| compound | case | method | shortest Ni–Ru interatomic distance [Å] | nearest-neighbor Ni-Ni distance (shortest) [Å] | QTAIM (Bader) atomic charge of the Ni solute [e] | GB expansion along the plane normal, referenced to the clean GB [Å] |
|---|---|---|---|---|---|---|
| Ni-doped (20-21)[1-210] symmetric tilt grain boundary in hcp Ru | occupying Ru lattice sites, 4.18 solutes per nm² | r2SCAN meta-GGA | 2.34 | 2.70 | 0.00 | -0.09 |